formula & case & theory & remark & result \\
\hline
Si(001)-2×1 surface without adsorbates & band of the As-H stretch of AsH2 bonded to Si (the higher in wavenumber of 2 such; one mode per cell) at the reacting site after the step AsH3(g) → AsH2* + H* (at the two atoms of one dimer (bare Si and bare Ge)), 2.4 nm² surface cell & PBEsol & not checked against measurements; the product may have lower forms; rough, from few k-points & infrared band strength per cell, summed over the two in-plane axes 50 km/mol \\
a-SiO$_{2}$ surface at a coverage of 4.1 OH/nm² & band of the O-H stretch of OH bonded to Si (one mode per cell) at the reacting site before the step O-H* + SiMe3(OEt) → O-SiMe3* + EtOH, 1.5 nm² surface cell & rev-vdW-DF2 & not checked against measurements; one small patch, and a learned potential made the glass & IR band intensity per simulation cell (electric field along the surface normal) 3.7 km/mol \\